First-principles data

HSE06 ΔSCF on r²SCAN geometries predicts that a complex of a Si substitutional on Y and a Si substitutional on Y in C-type Y2O3 (charge +2, on the Y site with 6 O at 2.25 to 2.33 Å, atom: O with 1 Si at 1.66 Å and 2 Y at 2.30 to 2.32 Å, 1.7 Å from the defect) (remark: such values missed their lab check) has a core-level O 1s binding-energy shift (relative to the perfect crystal) of 1.21 eV.